amorphous InGaZnO4 cooled from the melt at 3 K/ps, O atom (neighbours In at 2.05 Å (which has 6 O), In at 2.06 Å (6 O), In at 2.34 Å (6 O)), non-defective cell, melt-quench realization 4, spectrum broadened by 1 eV, photon energies calibrated using the experimental ZnO peak by r²SCAN with half a core hole (remark: not checked against measurements; a learned potential made the glass) => O K-edge XANES peak height (absolute cross section, peak 1 of 2) 1.16 Mb, maximum cross-section σ_max of O K-edge absorption peak 2 of 2 0.86 Mb
4-layer stack of H-MoTe2 in AbA BcB AbA BcB stacking, bottom-up stacking notation, uppercase anions by optB86b-vdW (remark: not checked against measurements) => in-plane lattice parameter a constrained to the monolayer value 3.518 Å, areal binding energy per interlayer interface 24.87 meV Å⁻², electrostatic potential of the top vacuum region relative to the bottom one -56.8 mV, perpendicular 2D polarization P⊥ (positive from bottom to top) -0.503 pC/m
CuAl2 (space group I4/mcm), dissolved Si, rich limits set by the pure elements or spontaneous vacancies, ignoring other compounds by optB86b-vdW on r²SCAN geometries (remark: the same calculation in r2SCAN missed its lab check; this route is in doubt) => Q (V_Al mechanism, equilibrium, Cu-rich, from the most stable site) 1.79 eV, Al-rich equilibrium activation enthalpy of diffusion via V_Al, with its most stable site as the zero of energy 2.16 eV
entrance-channel complex of the gas-phase MoBr4 + Si2H6 → MoHBr3 + SiH3SiH2Br exchange reaction, S = 1 by ωB97X-D3(BJ) => distance between the Mo and Br atoms whose bond is broken in the reaction 2.39 Å, Mayer bond order of the reaction's scissile Mo–Br bond 1.10, distance between the Si and H atoms whose bond is broken in the reaction 1.51 Å, Mayer bond order of the reaction's scissile Si–H bond 0.66, r_Mo–H (bond formed during the reaction) 1.96 Å, Mayer bond order (MBO) of the Mo–H bond created during the reaction 0.25